Q: What does PBE give for the (010) surface plane of VFeB2 (space group Amm2, #38) (9.0 Å thick film)?
A: The net magnetic moment μ is 0.45 μB per atom.

Q: What does PBE give for the (100) surface plane of Cr3Fe2 (space group C2/m, #12) (17.1 Å thick film) (remark: doubtful)?
A: The net magnetic moment μ is 0.64 μB per atom.

Task: estimate the optB88-vdW result for Ti2Rh5Cu2Al5 (space group P4mm, #99).
Answer: net magnetic moment μ 0.01 μB per atom

Q: What does PBE give for Li4MnFe3As4O16 (space group Pm, #6) (remark: not the ground state)?
A: The net magnetic moment μ is 0.61 μB per atom.